Simulation summary

| Compound | Space group | Case | Theory | Surface energy [J/m2] |
|---|---|---|---|---|
| MgAc2GeO6 | R-3 | (01-15) slab | r²SCAN | 1.46 |